DFT results

HSE06 run on amorphous Ge–Si–Sb–Se (21 at.% Ge, 8 at.% Si, 24 at.% Sb and 47 at.% Se) (remark: a learned potential made the glass) finished: computed gap without tail states = 1.695 eV
HSE06 run on amorphous Ge38Si14Se33.1S14.9 (remark: a learned potential made the glass) finished: computed gap without tail states = 1.994 eV
HSE06 run on amorphous SiTe (atomic ratio Si:Te = 20:80) (remark: a learned potential made the glass) finished: computed gap without tail states = 1.496 eV
r²SCAN+D3 run on amorphous Sb25Ge22Se32.3Te20.7 (remark: a learned potential made the glass) finished: computed gap without tail states = 1.130 eV
HSE06 run on amorphous Ge–As–Te (5 at.% Ge, 17 at.% As and 78 at.% Te) (remark: a learned potential made the glass) finished: computed gap without tail states = 1.305 eV
HSE06 run on amorphous Si–As–Te–S (13 at.% Si, 17 at.% As, 21 at.% Te and 49 at.% S) (remark: a learned potential made the glass) finished: computed gap without tail states = 2.136 eV
HSE06 run on amorphous Ge27Si14Sb11Se48 (remark: a learned potential made the glass) finished: computed gap without tail states = 1.817 eV
HSE06 run on amorphous As13Ge10Se53.1Te23.9 (remark: a learned potential made the glass) finished: computed gap without tail states = 1.918 eV